MnPt (P4/mmm), element: Pt / r²SCAN / mean screening shift of Pt 4f7/2: 0.68 eV